At the DFT-PBEsol level, the alpha-quartz GeO2 (0001) surface in P3_221 (9.5 Å thin film) shows a surface energy of 0.94 J/m2. According to DFT-PBEsol, the (001) surface of rock-salt ScBi in Fm-3m (12.0 Å film) has a surface energy of 0.57 J/m2. At the DFT-PBE level, the V2CB (110) surface in P4/mmm (6.3 Å thin film) shows a surface energy of 1.38 J/m2. According to PET-OMAD-S (machine-learned potential), the Mo2Ti (010) surface in Fmmm (9.1 Å thin film) has a surface energy of 2.53 J/m2. At the DFT-PBE level, the (11-20) surface of Hf2PtNiGe2 in R3m (4.2 Å film) (remark: doubtful: it includes the strain energy of another functional's geometry) shows a surface energy of 1.80 J/m2. According to DFT-PBE, the NiFeTe2 (11-20) surface in P-3m1 (5.8 Å thin film) (remark: doubtful: it includes the strain energy of another functional's geometry) has a surface energy of 0.70 J/m2. At the DFT-PBE level, the (100) surface of PbSbS2Br in C2/m (6.8 Å film) (remark: doubtful: it includes the strain energy of another functional's geometry) shows a surface energy of 0.23 J/m2. At the r²SCAN+D4 level, the (110) surface of Mg3ZnO4 in P4/mmm (8.5 Å film) shows a surface energy of 1.15 J/m2. According to DFT-r2SCAN, the ordered Ta0.25Nb0.75N (100) surface in Imm2 (7.3 Å thin film) (remark: doubtful: it includes the strain energy of another functional's geometry) has a surface energy of 3.25 J/m2. At the DFT-PBEsol level, the WSiC2 (11-20) surface in R3m (4.6 Å thin film) shows a surface energy of 2.16 J/m2. At the PET-MAD-S 1.6 (machine-learned potential) level, the (11-20) surface of CuPt-ordered Ga2AsSb in R3m (6.4 Å film) shows a surface energy of 0.60 J/m2. At the DFT-PBEsol level, the CoTi (110) surface in Pm-3m (10.4 Å thin film) (remark: doubtful) shows a surface energy of 1.94 J/m2. At the DFT-PBE level, the FeCo (010) surface in P2_1/m (10.0 Å thin film) shows a surface energy of 2.31 J/m2. According to MACE-MPA-0 (machine-learned potential), the (110) surface of antifluorite K2O in Fm-3m (6.7 Å film) has a surface energy of 0.34 J/m2. According to SCAN, the BiScLi2S4 (010) surface in C2/m (5.7 Å thin film) (remark: doubtful: it includes the strain energy of another functional's geometry) has a surface energy of 0.90 J/m2. At the DFT-PBEsol level, the Ga2CdPdSr (100) surface in P4/nmm (8.8 Å thin film) shows a surface energy of 0.98 J/m2.